Simulation summary

| formula | symmetry | system | method | remark | result |
|---|---|---|---|---|---|
| (11-20)-oriented IrMn2N surface | #187 | 4.0 Å thick layer | HSE06 | doubtful: it includes the strain energy of another functional's geometry | γ_surf -0.2 J m⁻² |
| InSnAuSe3 | #63 | - | GW (G₀W₀@PBE) | - | calculated minimum direct energy gap 0.842 eV |
| NiMg2Br6 | #12 | 2D slab, 2L | r2SCAN+rVV10 | - | cleaving energy 0.2 J m⁻² |
| MnIr11Sn12 | P-31m | - | PBEsol+DMFT | - | highest long-lived on-site d-electron moment in the paramagnetic (PM) phase 3.494 μB; largest unscreened (instantaneous) d-shell local moment 3.635 μB |
| AlIn2ScN4 | #166 | neutral oxygen interstitial defect, pure-element reservoirs, 32-atom supercell | PBEsol | - | ΔEf 0.4 eV |
| Ge2SeTe | #26 | 2D slab, 3L | r2SCAN+rVV10 | doubtful: the cells may differ in a second way, such as a distortion that only some of them made, so their differences needn't come from the stated change | conduction band minimum below the vacuum level 4.0 eV |
| langasite-type Mn3Pb3P2TeO14 | - | - | PBEsol | not the ground state | maximum site-projected spin moment 4.055 μB |
| (100)-oriented Ir2TiCaGe surface | #119 | 4.0 Å thick layer | PBEsol | - | average DOS within approximately ±0.2 eV of the Fermi level 0.886 states/eV per atom |